With r2SCAN+rVV10//rev-vdW-DF2, we obtain for the dissociation of adsorbed HCOOH into adsorbed HCOO and H on Ru(10-15) with 1.8 preadsorbed ethylbenzene molecules per nm² (1.69 nm² cell, PhEt: ethylbenzene) (remark: the same calculation in rev-vdW-DF2 missed its lab check on clean surfaces' barriers; an adsorbed state may be short-lived) a transition-state energy relative to the adsorbed reactant of 0.58 eV. Calculations on Hf0.5Zr0.5O2 (polar orthorhombic, No. 29) doped with Al and P on 3.12% and 3.12% of the cation sites respectively (stress-free cell, one SQS of composition Hf15Zr15AlPO64, uniform +P to -P reversal, polar ↔ spacer layers) with r2SCAN+rVV10 (remark: not checked against measurements) yield a reaction energy of polarization switching, E_final − E_initial, without dopant rearrangement of -14.0 meV per formula unit and a spontaneous polarization P_s (half the switched charge along c) of 44.0 μC cm⁻². Calculations on an O vacancy with 2 La in place of 2 Hf beside it near the interface of amorphous HfO2 on monolayer WS2 (d_int = 1.1 Å (in a-HfO2, from interface #1)) with HISS (remark: one site in one model; a nearby site is lower; a lower state of another sort isn't counted; involves a charge at which the stack's own anions bond to each other; the same calculation in HSE06 missed its lab check) yield a (+2/0) charge transition level above the VBM of monolayer WS2 of 0.12 eV. Calculations on the reaction Br* + H* → HBr(g) (recombinative desorption) at an adatom and the nearest rest atom (Ge-Br and Sn-H) on otherwise clean Ge(111)-2×2 with adatoms (1.66 nm² cell) with HSE06-D3(BJ)//r2SCAN+rVV10 (remark: r2SCAN+rVV10 missed its lab check on barriers) yield an activation energy E_a of 1.13 eV, an E_b,rev referenced to the adsorbed products of 0.16 eV and a maximum uphill energy along the full pathway through desorption, from any state to any later one of 1.30 eV. With collision theory for hard spheres 5 Å across, we obtain for the gas-phase formation of MoH3Cl2 and AlH2Cl from MoH2Cl3 and AlH3 via ligand exchange (remark: not checked against measurements; no saddle was found, and the real rate may be far lower; one step's saddle wasn't found in DFT; the pair may be trapped as a complex) a log10 k_∞ at 100 °C (upper limit, k_∞ in cm³ molecule⁻¹ s⁻¹) of -9.4, a log10 k_∞ at 200 °C (upper limit, k_∞ in cm³ molecule⁻¹ s⁻¹) of -9.3, a log10 k_∞ at 300 °C (upper limit, k_∞ in cm³ molecule⁻¹ s⁻¹) of -9.3 and a log10 k_∞ at 400 °C (upper limit, k_∞ in cm³ molecule⁻¹ s⁻¹) of -9.2. With HSE06 on r2SCAN geometries, we obtain for BAs (F-43m) with a substitutional tin concentration of 1.1×10²¹ cm⁻³ (3.12% of the boron sublattice) (neutral dopants arranged periodically, fixed undoped r2SCAN cell, without spin-orbit interaction) (remark: this method missed its lab check) a computed bandgap shift upon doping, measured between the host-like band edges of -0.141 eV. With LAK on r2SCAN geometries, we obtain for a Zn atom (bonded to 3 O; to 4 O without the defect; 1.55 Å from the defect) at an O vacancy (charge 0; the missing O was bonded to 2 Ga and 2 Zn; nearest metals Zn at 1.5 Å, Ga at 1.5 Å, Zn at 2.3 Å, Ga at 2.3 Å and Ga at 3.5 Å) in amorphous In-Ga-Zn oxide (In:Ga:Zn = 1:3:2) (remark: such values missed their lab check; a learned potential made the glass; the sign means little, as η is near 1) a ⁶⁷Zn NMR quadrupolar coupling parameter C_Q of 19.9 MHz. With HSE06 ΔSCF on r2SCAN+rVV10 geometries, we obtain for a C atom (in C12H33HfN4; bonded to 3 H and C; one of 4 alike) of reacted Hf(NEtMe)4 (turned into C12H33HfN4 (with H from the slab, on O)) on β-Si3N4(0001) surface with 6.0 OH and 6.0 NH groups per nm² (θ = 0.67 nm⁻²) (remark: its lab check passed, but had no case like this; the surface is metastable, as it has a lower form; other products may be lower) a C 1s binding energy (referenced to the vacuum level of the adsorbate-free surface, calibrated to one measured line) of 290.43 eV. With r2SCAN+rVV10, we obtain for the band of the rock of CH3 bonded to Si (the 3rd highest in wavenumber of 3 such; one mode per cell) at the reacting site after the step O-H* + SiMe3(NMe2) → O-SiMe3* + HNMe2 on α-quartz SiO2(0001) (9.7 geminal silanols nm⁻²) (1.4 nm² per periodic cell) (remark: such values missed their lab check in r2SCAN+rVV10; the product may have lower forms) an ω_harm of 667 cm^-1 and a harmonic frequency ω of the deuterated analog (D for H) of 502 cm^-1. With HSE06, we obtain for the point defect Ga_Bi in monoclinic BiSbTe3 [P2/m] (ordered structure, atoms exchanged with the bulk elements) (remark: an unsure finite-size correction; not checked against measurements) a midgap formation energy of 0.14 eV, an energetically most favorable charge state, Fermi level halfway between VBM and CBM of 0.00 e and a ΔE_f(q = 0) with the Fermi energy at the VBM of 0.14 eV. With HSE06 at r2SCAN's lattice, we obtain for the H_i-V_O complex in theta-Al2O3 (Cs-symmetric center with net charge +1 at a 3-coordinated oxygen position) (remark: the H fills the vacancy) a length of the shortest H–Al bond at the defect center of 1.709 Å. Calculations on near-surface diffusion of H deeper into Si/Ti-terminated TiSi(210) (axes b < c < a, the most weakly bound atom of an adsorbed layer of 10.3 H atoms/nm² (10 per cell), with the others left on the surface, from its most stable site up to 2.15 Å deep to that 2.15 to 4.3 Å deep) with RPBE on rescaled rev-vdW-DF2 geometries (remark: not checked against measurements; the saddle leads to a state with another adatom moved) yield an E_a (overall, without ZPE) of 0.83 eV. Calculations on Ag/W(110) (single adatom, 1.5% biaxial tensile strain) with RPBE (remark: not checked against measurements) yield a surface migration energy by the hopping mechanism, easiest direction of 0.163 eV. With r2SCAN+rVV10 on rescaled r2SCAN geometries, we obtain for the point defect He_i in cubic CoSi2 [Fm-3m] (at 1 bar He, assuming no compound formation) (remark: not checked against measurements) a common logarithm of the equilibrium He-to-host atom ratio in solid solution at 100 °C of -35.0, a common logarithm of the equilibrium He-to-host atom ratio in solid solution at 400 °C of -22.6 and a common logarithm of the equilibrium He-to-host atom ratio in solid solution at 800 °C of -16.8. With optB88-vdW//rev-vdW-DF2, we obtain for the reaction Al(Me-amd)(CH3)2* → Al(Me-amd)(CH3)* + CH3* on Al/Cu-terminated η2-CuAl(001) (axes b < c < a) (Me-amd: N,N'-dimethylacetamidinate) (remark: the same calculation in rev-vdW-DF2 missed its lab check) a transition-state energy relative to the adsorbed reactant of 0.51 eV and an energy of the activated complex relative to the reactant in the gas phase of -1.61 eV. Calculations on interstitial N in Al8SbAs7 [F-43m] (an ordered alloy) with DD-RSH-CAM (remark: a lower state may be missing; a charge may not be stable; this method missed its lab check on levels) yield a zero-phonon line for hole capture in charge state -1 of 1.24 eV, a relaxation energy for hole capture in charge state -1 of 0.40 eV, a mean energy of the phonons coupled to hole capture by a centre of charge -1 of 38 meV, a Huang–Rhys factor (lower bound) for hole capture in the -1 charge state of 10.5, a classical nonradiative hole-trapping barrier (defect charge -1 before capture) of 0.44 eV and a PL peak position for radiative hole capture by the -1 charge state of 0.84 eV. Calculations on the reaction Si-O + HF → Si-F + H-O of one molecule with one Si-O bond in non-crystalline La2Si2O7 (one representative site, d(Si–O) = 1.66 Å, ∠Si–O–Si = 118°, attacked Si bound to 4 O, leaving O to 2 Si) with r2SCAN on r2SCAN+rVV10 geometries (remark: barely checked against measurements; a learned potential made the glass; other bonds change too; probably about 0.2 eV too low, to judge by coupled cluster on molecules; the search is unsure in glasses with a metal; the highest of 2 saddles; the attacked bond doesn't fully break) yield a barrier height ΔE‡ relative to the infinitely separated molecule and glass of 0.75 eV. With HSE06, we obtain for the W_Hf-Mg_Hf complex in ordered Hf0.5Zr0.5O2 [Pc] (polar orthorhombic phase, Hf and Zr in alternate (001) planes, charge -2, spin 1, about C1 symmetry, nucleus: Mg with 6 O at 2.07 to 2.30 Å, part of the defect, 3.57 Å from the atom with the most spin) (remark: the isotropic part lacks core polarization) a ²⁵Mg principal hyperfine coupling constant of smallest magnitude of -0.68 MHz, an intermediate-magnitude principal value of the ²⁵Mg hyperfine tensor of -0.69 MHz and a ²⁵Mg HFC principal component A_ii (largest in magnitude) of -1.07 MHz. Calculations on AlH(CH3)2 adsorbed on Al-terminated Al3Ta(110) precovered with 7.2 Br per nm² (1.4 nm² cell) with r2SCAN+rVV10//rev-vdW-DF2 (remark: the same calculation in rev-vdW-DF2 missed its lab check on clean surfaces; the surface itself rearranges; the layer rearranges into a lower form than its reference; may include a further rebuilding of the surface; it binds differently on the clean surface) yield a ΔΔE_ads vs. clean surface (positive = weaker binding) of 0.79 eV. Calculations on perovskite BaZrO3 with 1 Zr substituting for Ba and 1 Ba vacancy per 8 formula units (lowest-energy configuration found, zero stress, Pmm2, pseudocubic axes a ≤ b ≤ c) with PBEsol on r2SCAN+rVV10 geometries (remark: not checked against measurements) yield a mean Born effective charge Z*_aa of O of -2.97 e, a bb component of the Born effective charge tensor averaged over O sites of -2.87 e and a mean oxygen Born dynamical charge along c of -2.66 e. Calculations on an α-In2Se3-type monolayer of Al2S2Se (S-Al-S-Al-Se from the bottom) (relaxed from a polar start, fourfold metal below and sixfold above) with PBEsol (remark: not checked against measurements) yield a lattice parameter a of 3.618 Å, a thickness between the outermost atomic planes of 5.92 Å, a height of the central anion layer above the metals' mean position of 0.353 Å, a vertical 2D polarization (up is positive) of -17.37 pC/m and an electrostatic potential difference (top vacuum minus bottom vacuum) of -1.962 V. With (RPA+rSE)@PBEsol//r2SCAN+rVV10, we obtain for the reaction H2S(g) → S(surface) + H2(g) on Ge(100)-p(2×2) + 12.5 S/nm², adsorbed on the bare buckled-dimer surface (1.28 nm² slab cell) (remark: r2SCAN+rVV10 missed its lab check on metals; a rebuilt layer, which a real surface needn't reach) a mean energy of reaction for building up this coverage from zero of -0.82 eV. With RPBE ΔSCF on r2SCAN+rVV10 geometries, we obtain for a C atom (bonded to 3 H and N; one of 8 alike) of intact adsorbed Zr(NMe2)4 on bare C54-TiSi2(001) (coverage 0.64 per nm²) (remark: not checked against measurements; the thin slab distorts; the surface is metastable, as it has a lower form; a bond of the surface opens) a core-level C 1s binding-energy shift (relative to C bonded to 3 H and N in gaseous Zr(NMe2)4, a mean over 8 such atoms, after adding the adsorbate-free surface's work function) of -1.31 eV. With PBEsol on r2SCAN geometries, we obtain for the point defect Zn_N in tetragonal N3Nb4 [I4/mmm] (lowest-energy inequivalent site) (remark: not checked against measurements) a dissolution energy of Zn with bulk Zn and N2 as reference states of 6.53 eV. With r2SCAN on r2SCAN+rVV10 geometries, we obtain for the reaction Si-N + CH3OH → Si-OCH3 + H-N of one molecule with one Si-N bond in amorphous SiOCN with 11% H (modelled as Si40O40N18C10H14) (at one 1.72 Å bond picked as typical, with the attacked Si bonded to 2 O and 2 N, and the leaving N to 3 Si at angles of 122° and 127° to the bond) (remark: not checked against measurements; the glass is a bond-switching model) an energy of the pre-reaction complex relative to the gas-phase molecule and the bare glass of 0.17 eV. Calculations on an O atom (neighbours Zn at 1.97 Å (which has 3 O), Zn at 1.98 Å (4 O), Zn at 1.98 Å (3 O), Zn at 1.98 Å (4 O); 2.65 Å from the defect) at an O vacancy (charge 0; the missing O was bonded to 4 Zn; nearest metals Zn at 1.5 Å, Zn at 1.8 Å, Zn at 1.9 Å, Zn at 2.5 Å and Zn at 3.3 Å) in amorphous GaZnO_x (Ga/Zn = 1/5) with r2SCAN ΔSCF (remark: not checked against measurements; a learned potential made the glass) yield an O 1s BE shift vs. mean O BE of the defect-free film of -0.15 eV. With rev-vdW-DF2//r2SCAN+rVV10, we obtain for the reaction H2O(g) → OH* + H* (dissociative adsorption; OH goes to the In atom and H to the As atom) at a threefold atom at the trench's edge and the dimer atom that it bears (bare In and bare As) on clean InAs(001) beta2(2x4) (in-plane supercell area 2.96 nm²) (remark: not checked against measurements) an energy of adsorption before reaction, with negative values for bound states of -0.62 eV and an overall reaction energy, from the separated reactants to the product of 0.00 eV. With HSE06 on r2SCAN+rVV10 geometries, we obtain for polar orthorhombic (Pca21) ZrO2 with Ga on 6.25% of the cation sites and compensating vacancies on 1.56% of the O sites ((001) film at -2% biaxial strain, one quasi-random Zr30Ga2O63 cell, uniform polarization reversal with oxygen crossing the cation planes, through Pbcm) (remark: not checked against measurements) a switching barrier E_b of 136.4 meV per formula unit. Calculations on Si substituted at the W position in non-crystalline Ni55W45 (averaged over the different sites) with r²SCAN (remark: a learned potential made the glass) yield an electrons lost by Si according to Bader charge analysis of -0.06 e, a QTAIM atomic volume of Si of 12.8 Å3, a local moment on the Si atom of 0 Bohr magnetons and a distance from Si to its nearest neighbor of 2.31 Å. With PBE0-D3(BJ)//ωB97X-D3(BJ), we obtain for the gas-phase dissociative ionization e⁻ + Pt(CO)2(NCMe) → Pt(CO)(NCMe) + CO⁺ + 2 e⁻ (NCMe: acetonitrile) (remark: not checked against measurements) a thermochemical threshold E_th(0 K) of 14.86 eV. With PBEsol on r2SCAN geometries, we obtain for an extra Ca atom in borosilicate glass with four B to 15 Si (q = +2, mean over supercells) (remark: not checked against measurements; the glass is a bond-switching model) a migration barrier over 10 Å from the lowest-energy site of 1.14 eV. With CCSD(T)//ωB97X-D3(BJ), we obtain for the gas-phase oxidative addition Rh(C2H4)Cp + HF → RhH(C2H4)CpF (remark: the same calculation in ωB97M-V missed its lab check on transition metals' reaction enthalpies) a molar reaction enthalpy Δ_rH at T = 298 K of -45.8 kJ/mol.